Calculated properties

r²SCAN predicts that CoNiPtSi6 (space group Imm2) (remark: doubtful: it includes the strain energy of another functional's geometry) has a mixing enthalpy with respect to Immm CoNi2Si6 and Immm CoPt2Si6 of 13.55 meV per atom.